Simulation summary

RPBE//r2SCAN+rVV10 gives the etch step (*Si)2SiBr2 + HBr(g) → (*Si)SiBr3 + *SiH (HBr breaking the Si-Si back bond; once the site has reacted with 1 HBr) on Si(111) capped by a monolayer of Br, one on each topmost Si (1.15 nm² cell) (remark: not checked against measurements; includes the strain of a crowded layer) an adsorption energy before reaction (negative if bound) of 0.03 eV.

RPBE//r2SCAN+rVV10 predicts that the reaction SiH2Cl2(g) → SiH2Cl* + Cl* (dissociative adsorption) at the two atoms of one dimer (bare Si and bare Si) on Si(001)-(2×1):H with one Ga atom immediately below the reaction site, which is itself not part of the H coverage (2.36 nm² cell) (remark: not checked against measurements) has an adsorption energy before reaction (negative if bound) of 0.24 eV and an energy of the product relative to the separated reactants of -1.10 eV.